{"formula": "Cd1 Na2 S1 Te1", "sg": "P3m1, no. 156", "xc": "r2SCAN meta-GGA", "formation energy [eV/atom]": -1.02}
{"formula": "Zr4WGe3", "sg": "I4/mcm", "xc": "PET-OMat-S (machine-learned potential)", "formation energy [eV/atom]": -0.67}
{"formula": "Al1 Cl4 I2 V1", "sg": "C2/m, no. 12", "xc": "rVV10", "formation energy [eV/atom]": -1.31}
{"formula": "Al2 Fe2 Si1", "sg": "P-3m1, no. 164", "xc": "MACE-MPA-0 (machine-learned potential)", "formation energy [eV/atom]": -0.35}
{"formula": "Ca1 Co1 H6 Na1", "sg": "F-43m, no. 216", "xc": "vdW-DF-C09", "formation energy [eV/atom]": -0.55}
{"formula": "Ga4 P1 S4 Sb3", "sg": "Cm, no. 8", "xc": "BEEF-vdW", "remark": "doubtful: it includes the strain energy of another functional's geometry", "formation energy [eV/atom]": -0.38}
{"formula": "Br4 I1 In5", "sg": "C2/m, no. 12", "xc": "OFR2", "remark": "doubtful: it includes the strain energy of another functional's geometry", "formation energy [eV/atom]": -0.72}
{"formula": "Zr2Ru3PdSi2Ge", "sg": "Amm2", "xc": "PET-OMat-S (machine-learned potential)", "formation energy [eV/atom]": -0.69}
{"formula": "Ge4 Se2 Sn1 Te3", "sg": "R3m, no. 160", "xc": "r2SCAN meta-GGA", "formation energy [eV/atom]": -0.11}
{"formula": "UFeSe3", "sg": "Cmcm", "xc": "r2SCAN meta-GGA", "remark": "doubtful: it relaxed to a cell whose proportions differ from the given one's by over 8%", "formation energy [eV/atom]": -1.06}
{"formula": "InSbTe2", "sg": "P4/mmm", "xc": "GAM", "formation energy [eV/atom]": -0.01}
{"formula": "Fe1 Mg5 Y3", "sg": "P-62m, no. 189", "xc": "DFT (PBEsol)", "remark": "not the ground state", "formation energy [eV/atom]": 0.08}
{"formula": "Au2 H1 P1 Se4", "sg": "P1, no. 1", "xc": "PBEsol+D3(BJ)", "remark": "doubtful: it includes the strain energy of another functional's geometry", "formation energy [eV/atom]": 0.16}
{"formula": "Al1 Fe3 Pt12", "sg": "P4/mmm, no. 123", "xc": "PET-OMat-S (machine-learned potential)", "remark": "not the ground state", "formation energy [eV/atom]": -0.33}
{"formula": "Au1 In3 Sr4", "sg": "Pmm2, no. 25", "xc": "vdW-DF2", "formation energy [eV/atom]": -0.59}
{"formula": "Ge6 Si5 Zr1", "sg": "C222, no. 21", "xc": "DFT (PBEsol)", "formation energy [eV/atom]": 0.18}
{"formula": "Al1 Ga1 Ir4 Mn2", "sg": "P4/mmm, no. 123", "xc": "rVV10", "formation energy [eV/atom]": -0.40}
{"formula": "S7 Ta2 Te1 W2", "sg": "P3m1, no. 156", "xc": "HSE06+D3(BJ)", "remark": "doubtful: it includes the strain energy of another functional's geometry", "formation energy [eV/atom]": -0.95}
{"formula": "Si1 Sn3", "sg": "I-42d, no. 122", "xc": "AM05", "formation energy [eV/atom]": 0.14}
{"formula": "Na4 O5 S1", "sg": "I4, no. 79", "xc": "DFT (PBEsol)", "formation energy [eV/atom]": -1.51}
{"formula": "Ca1 Cr1 F6", "sg": "R-3m, no. 166", "xc": "rSCAN", "remark": "doubtful: it includes the strain energy of another functional's geometry", "formation energy [eV/atom]": -3.25}
{"formula": "Mn5CoSi6", "sg": "Immm", "xc": "SevenNet-0 (machine-learned potential)", "remark": "not the ground state", "formation energy [eV/atom]": -0.32}
{"formula": "As3 Mn1 Ni4 Y2", "sg": "P-4m2, no. 115", "xc": "r2SCAN meta-GGA", "remark": "doubtful: it includes the strain energy of another functional's geometry", "formation energy [eV/atom]": -0.82}
{"formula": "Pt1 Se2 Te2 V1", "sg": "P3m1, no. 156", "xc": "r2SCAN+D3(BJ)", "formation energy [eV/atom]": -0.50}